{"formula": "Ti₂CoAl₃", "sg": "P-4m2, no. 115", "xc": "r²SCAN", "mass density [g/cm3]": 4.41, "signed distance to the hull of all other phases (positive above) [meV/atom]": 41, "cohesive energy of the solid [eV per atom]": 4.61, "N(EF) [per eV per atom]": 0.37}
{"formula": "Al₁₅Ti₈IrO₄₀", "sg": "Pm, no. 6", "xc": "HSE", "magnetic moment per atom [Bohr magnetons per atom]": 0.0}
{"formula": "Y₅Sn₃", "sg": "P6₃/mcm, no. 193", "case": "elements: metals", "xc": "r²SCAN", "remark": "another defect is cheaper", "minimum site-exchange energy of two unlike atoms [eV]": 4.34}
{"formula": "ordered Ba₀.₅Sr₀.₅O₂", "sg": "C2/m, no. 12", "case": "start: r²SCAN", "xc": "GW (G0W0@r²SCAN)", "theoretical bandgap [eV]": 5.8}
{"formula": "Mn4CrO8", "sg": "C2/m", "xc": "r²SCAN+U", "mean atomic volume [Å³/atom]": 11}
{"formula": "NaMoN₂", "sg": "P6₃/mmc, no. 194", "xc": "r²SCAN", "E_form [eV per atom]": -0.5}
{"formula": "CaNi₂In₂", "sg": "C2/m, no. 12", "case": "(100) slab, spin-paired calculation", "xc": "r²SCAN", "work function [eV]": 2.6}
{"formula": "Ni₈Zn₃Ga₃Sn₁₀", "sg": "R3m, no. 160", "xc": "r²SCAN", "mean atomic volume [Å³/atom]": 18}
{"formula": "beta-zirconium monosilicide", "sg": "Cmcm, no. 63", "xc": "r²SCAN", "mean formation energy of a set of vacancies [eV]": 2.39}
{"formula": "Ni4Al3Si", "sg": "P-3m1", "xc": "r²SCAN", "magnetic moment per atom [Bohr magnetons per atom]": 0.0}
{"formula": "AlGeSe", "sg": "P-3m1, no. 164", "xc": "r²SCAN+rVV10", "magnetic moment per atom [Bohr magnetons per atom]": 0.0}
{"formula": "alpha-germanium nitride", "xc": "r²SCAN+rVV10", "E_form [eV per atom]": -0.2, "measured": "Ge3N4 (phase not stated): formation enthalpy -68.2 kJ/mol, or -0.101 eV/atom (298 K)"}
{"formula": "Cs₂HfO₂(O₂)", "sg": "Cmcm, no. 63", "xc": "r²SCAN", "magnetic moment per atom [Bohr magnetons per atom]": 0.0}
{"formula": "LiSr₂Mg₂ScN₄", "sg": "P2₁, no. 4", "xc": "r²SCAN", "theoretical bandgap [eV]": 2.2}
{"formula": "Pd3AuS4", "sg": "P2/m", "xc": "r²SCAN", "E_form [eV per atom]": -0.4}
{"formula": "Mg₃Rh₄Pd₂Ga₂Sb", "sg": "I4/mmm, no. 139", "xc": "GGA-PBEsol", "mass density [g/cm3]": 8.92, "N(EF) [per eV per atom]": 0.34}
{"formula": "Sr₇Ag₂₄CuF₄₈", "sg": "Pm, no. 6", "xc": "r²SCAN", "remark": "the magnetic order is undecided", "magnetic moment per atom [Bohr magnetons per atom]": 0.0}
{"formula": "Li₂NdCuOSeS", "sg": "Pmmn, no. 59", "xc": "r²SCAN+rVV10", "E_form [eV per atom]": -1.9}
{"formula": "K2Cu7Sn2O12", "sg": "C2/m", "xc": "r²SCAN+U+rVV10", "shear modulus μ [GPa]": 32, "Young's modulus (Y) [GPa]": 81}
{"formula": "Sm₆Ge₂RuS₁₄", "sg": "P2₁, no. 4", "xc": "r²SCAN", "mass density [g/cm3]": 5.30, "signed distance to the hull of all other phases (positive above) [meV/atom]": -1}
{"formula": "Y₃C₂", "sg": "C2/m, no. 12", "xc": "r²SCAN", "mass density [g/cm3]": 4.70, "signed distance to the hull of all other phases (positive above) [meV/atom]": 37, "cohesive energy of the solid [eV per atom]": 5.91, "N(EF) [per eV per atom]": 0.10}
{"formula": "Li₆UHf₂N₆", "sg": "P-31m, no. 162", "xc": "HSE", "theoretical Eg^dir [eV]": 1.11}
{"formula": "nickel chromate (NiCrO₄)", "sg": "Cmcm, no. 63", "case": "(010) slab", "xc": "r²SCAN+U", "surface energy σ [J m-2]": 0.7}
{"formula": "MgAl₂SiP₄", "sg": "Pmn2₁, no. 31", "xc": "HSE", "theoretical bandgap [eV]": 2.4}
{"formula": "FeNiPt", "sg": "Cmcm, no. 63", "xc": "r²SCAN", "E_form [eV per atom]": -0.2}
{"formula": "LiIrCuZn₃", "sg": "P3m1, no. 156", "xc": "r²SCAN", "magnetic moment per atom [Bohr magnetons per atom]": 0.0}
{"formula": "Y₆RhSe₅", "sg": "C2/m, no. 12", "case": "(10-1) slab", "xc": "RPBE", "ΔE_N (RPBE) [eV]": -0.95}
{"formula": "Sr2CuPaO6", "sg": "P21/c", "xc": "r²SCAN", "mean atomic volume [Å³/atom]": 14}
{"formula": "CsNaMg₈Sb₂Te₆", "sg": "P-3m1, no. 164", "xc": "optB86b-vdW", "mean atomic volume [Å³/atom]": 33}
{"formula": "Ta₇Ni₁₈Pd₃", "sg": "P2₁/m, no. 11", "xc": "r²SCAN", "signed distance to the hull of all other phases (positive above) [meV/atom]": 36, "N(EF) [per eV per atom]": 0.46}
{"formula": "CdZn₂F₆", "sg": "Pnma, no. 62", "case": "(301) slab", "xc": "r²SCAN", "surface energy σ [J m-2]": 0.6}
{"formula": "NaCu₅S₃", "sg": "P6₃22, no. 182", "xc": "r²SCAN", "E_form [eV per atom]": -0.4}